Compound  System  Theory  Remark  Result
gaseous CF3C≡CF  name: tetrafluoropropyne  ωB97X-D3(BJ)  -  zero-point energy correction 0.735 eV; lowest harmonic vibrational wavenumber 115 1/cm; highest ν_harm 2498 1/cm
gas-phase dissociative ionization e⁻ + MoEtCl3 → MoEtCl2 + Cl⁺ + 2 e⁻  -  r2SCAN-D4//ωB97X-D3(BJ)  not checked against measurements  thermochemical threshold at 0 K 16.99 eV
H at an interstitial site in amorphous In-Ga-Zn oxide (In:Ga:Zn = 1:4:1 at. ratio)  model 1 (174 atoms/cell)  r2SCAN + transition-state theory  a learned potential made the glass; the activation energy is too high, to judge by measurements  log10 of the defect diffusion coefficient in cm²/s at 100 °C, with the Fermi level at the CBM and trapping at charge -1 -18.2; log10 of the defect diffusion coefficient in cm²/s at 200 °C, with the Fermi level at the CBM and trapping at charge -1 -14.8; log10 of the defect diffusion coefficient in cm²/s at 300 °C, with the Fermi level at the CBM and trapping at charge -1 -12.6; log10 of the defect diffusion coefficient in cm²/s at 400 °C, with the Fermi level at the CBM and trapping at charge -1 -11.1
(2×2)-O/Ru(0001) (0.25 ML, hcp hollow)  Cl atom (in C2H6ClSi; bonded to Si, and to Ru of the surface) of reacted SiMe2Cl2 (split into C2H6ClSi (on O and Ru) and Cl (on Ru)), surface concentration Γ = 0.99 nm⁻²  PBEsol ΔSCF on r2SCAN+rVV10 geometries  not checked against measurements; other products may be lower  core-level Cl 2p3/2 binding-energy shift (relative to Cl bonded to Si in gaseous SiMe2Cl2, after adding the adsorbate-free surface's work function) -0.99 eV
amorphous In-Ga-Zn oxide (In:Ga:Zn = 2:1:2)  Ga atom (bonded to 4 O; to 5 O without the defect; 3.30 Å from the defect) at an O vacancy holding one H (charge +1; as H on metal; the missing O was bonded to 1 In, 1 Ga and 2 Zn; nearest metals Zn at 2.0 Å, Zn at 2.0 Å, Ga at 2.2 Å, In at 2.9 Å and Zn at 3.1 Å)  r2SCAN  not checked against measurements; a learned potential made the glass; includes a lasting rearrangement of the glass; without the cell's charged background, about 0.2 eV higher per unit of positive charge; with the core hole its sign may differ  initial-state Ga 1s core-level binding energy shift relative to the Ga average in the defect-free film 0.33 eV; ΔE_B(Ga 1s, initial state) with respect to the same site in the defect-free cell 0.07 eV
electron-induced dipolar dissociation of gaseous Si(GeH3)Cl3 into Cl⁻ and Si(GeH3)Cl2⁺  -  r2SCAN-D4//ωB97X-D3(BJ)  not checked against measurements  thermochemical threshold at 0 K 8.27 eV
clean Co(0001) single-crystal surface  ordered monolayer of the phosphonic acid C4H11O3P (R-PO(OH)2 → RPO3H* + ½ H2, R = butyl), 1-molecule cell, 3.81 molecules/nm²  optB88-vdW on rev-vdW-DF2 geometries  not checked against measurements  grafting energy per molecule from the vapour onto the ungrafted surface (favourable when negative) -2.14 eV
a-Ga-Zn-O (cation ratio Ga:Zn = 1:5)  O atom (bonded to 1 Ga and 2 Zn; 2.86 Å from the defect) at an O vacancy holding one H (charge +1; as H on metal; the missing O was bonded to 1 Ga and 2 Zn; nearest metals Ga at 1.9 Å, Zn at 2.0 Å, Zn at 2.6 Å, Zn at 2.8 Å and Zn at 2.9 Å)  r2SCAN  such values missed their lab check; a learned potential made the glass; includes a lasting rearrangement of the glass  oxygen-17 quadrupolar coupling C_Q 3.68 MHz; EFG asymmetry parameter η 0.61